{"formula": "amorphous 3:2:1 indium-gallium-zinc oxide", "case": "In atom (bonded to 5 O; to 6 O without the defect; 2.26 Å from the defect) at an O vacancy (charge 0; the missing O was bonded to 4 In; nearest metals In at 1.7 Å, In at 2.1 Å, In at 2.1 Å, In at 2.3 Å and Ga at 3.3 Å)", "xc": "DFT-r2SCAN", "remark": "not checked against measurements; a learned potential made the glass; with the core hole its sign may differ", "In 1s binding energy shift without final-state effects, relative to the In average in the defect-free film [eV]": 0.51, "In 1s binding energy shift in the initial-state approximation, relative to the same atom without the defect [eV]": 0.41}
{"formula": "amorphous indium-zinc oxide (5:1 In:Zn)", "case": "In atom (bonded to 6 O; 3.84 Å from the defect) at an O vacancy holding one H (charge -1; as H on metal; the missing O was bonded to 3 In; nearest metals In at 1.7 Å, In at 1.9 Å, In at 2.3 Å, Zn at 3.0 Å and In at 3.8 Å)", "xc": "DFT-r2SCAN", "remark": "not checked against measurements; a learned potential made the glass; it may ionize in a larger cell; metals trap two of the electrons, and in HSE06 such forms are almost never as stable as charge +1; without the cell's charged background, about 0.2 eV higher per unit of positive charge; with the core hole its sign may differ", "In 1s binding energy shift without final-state effects, relative to the In average in the defect-free film [eV]": -0.29, "In 1s binding energy shift in the initial-state approximation, relative to the same atom without the defect [eV]": -0.03}
{"formula": "amorphous In2O3", "case": "In atom (bonded to 5 O and 2 H; to 6 O without the defect; 2.02 Å from the defect) at an O vacancy holding two H (charge 0; as two H on metals; the missing O was bonded to 4 In; nearest metals In at 2.0 Å, In at 2.2 Å, In at 2.3 Å, In at 2.4 Å and In at 3.3 Å)", "xc": "DFT-r2SCAN", "remark": "not checked against measurements; a learned potential made the glass; with the core hole its sign may differ", "In 1s binding energy shift without final-state effects, relative to the In average in the defect-free film [eV]": 0.55, "In 1s binding energy shift in the initial-state approximation, relative to the same atom without the defect [eV]": 0.36}
{"formula": "a-InGaZnO4 (cooling rate 3 K/ps)", "case": "In atom (bonded to 5 O; 3.81 Å from the defect) at interstitial H (charge -1; as H on metal; nearest metals Zn at 1.6 Å, Ga at 1.7 Å, Zn at 3.0 Å, Ga at 3.2 Å and In at 3.3 Å)", "xc": "DFT-r2SCAN", "remark": "not checked against measurements; a learned potential made the glass; usually not the lowest form at this charge; without the cell's charged background, about 0.2 eV higher per unit of positive charge; with the core hole its sign may differ", "In 1s binding energy shift without final-state effects, relative to the In average in the defect-free film [eV]": 0.69, "In 1s binding energy shift in the initial-state approximation, relative to the same atom without the defect [eV]": -0.01}
{"formula": "amorphous indium-zinc oxide (2:1 In:Zn)", "case": "In atom (bonded to 5 O and 1 H; to 5 O without the defect; 1.93 Å from the defect) at an O vacancy with one H 2.5 Å away (charge -1; as H on metal; the missing O was bonded to 4 In; the metals nearest to the vacant site are In at 1.6 Å, In at 1.9 Å, In at 2.4 Å, In at 2.6 Å and Zn at 3.6 Å)", "xc": "DFT-r2SCAN", "remark": "not checked against measurements; a learned potential made the glass; it may ionize in a larger cell; metals trap two of the electrons, and in HSE06 such forms are almost never as stable as charge +1; without the cell's charged background, about 0.2 eV higher per unit of positive charge; with the core hole its sign may differ", "In 1s binding energy shift without final-state effects, relative to the In average in the defect-free film [eV]": 0.07, "In 1s binding energy shift in the initial-state approximation, relative to the same atom without the defect [eV]": -0.29}
{"formula": "amorphous indium-gallium oxide (2:1 In:Ga)", "case": "In atom (bonded to 5 O; to 6 O without the defect; 3.33 Å from the defect) at an O vacancy (charge +2; the missing O was bonded to 3 In; nearest metals In at 1.8 Å, In at 2.1 Å, In at 2.5 Å, In at 3.3 Å and Ga at 3.3 Å)", "xc": "DFT-r2SCAN", "remark": "not checked against measurements; a learned potential made the glass; includes a lasting rearrangement of the glass; without the cell's charged background, about 0.2 eV higher per unit of positive charge; with the core hole its sign may differ", "In 1s binding energy shift without final-state effects, relative to the In average in the defect-free film [eV]": 0.23, "In 1s binding energy shift in the initial-state approximation, relative to the same atom without the defect [eV]": 0.03}
{"formula": "amorphous In-Ga-Zn oxide (In:Ga:Zn = 3:1:1)", "case": "In atom (bonded to 5 O; 3.89 Å from the defect) at an O vacancy (charge +2; the missing O was bonded to 2 In and 1 Ga; nearest metals Ga at 1.8 Å, In at 2.0 Å, In at 2.5 Å, In at 3.4 Å and Zn at 3.5 Å)", "xc": "DFT-r2SCAN", "remark": "not checked against measurements; a learned potential made the glass; includes a lasting rearrangement of the glass; without the cell's charged background, about 0.2 eV higher per unit of positive charge; with the core hole its sign may differ", "In 1s binding energy shift without final-state effects, relative to the In average in the defect-free film [eV]": 0.38, "In 1s binding energy shift in the initial-state approximation, relative to the same atom without the defect [eV]": 0.23}
{"formula": "amorphous indium-zinc oxide (1:3 In:Zn)", "case": "In atom (bonded to 5 O; 3.39 Å from the defect) at interstitial H (charge -1; as a hydroxyl; nearest metals In at 2.4 Å, In at 2.5 Å, Zn at 2.6 Å, Zn at 2.8 Å and In at 3.0 Å)", "xc": "DFT-r2SCAN", "remark": "not checked against measurements; a learned potential made the glass; it may ionize in a larger cell; metals trap two of the electrons, and in HSE06 such forms are almost never as stable as charge +1; without the cell's charged background, about 0.2 eV higher per unit of positive charge; with the core hole its sign may differ", "In 1s binding energy shift without final-state effects, relative to the In average in the defect-free film [eV]": -0.37, "In 1s binding energy shift in the initial-state approximation, relative to the same atom without the defect [eV]": -0.03}